Calculated properties

The (11-20) surface of α-GeTe in R3m (12.5 Å film) was studied in HSE06@PBE, where its EA equals 3.82 eV. Measurements on GeTe (R3m) find an electron affinity of 4.2 eV (2e+20 carriers per cm³, from Al-Al2O3-GeTe junction, tunnelling).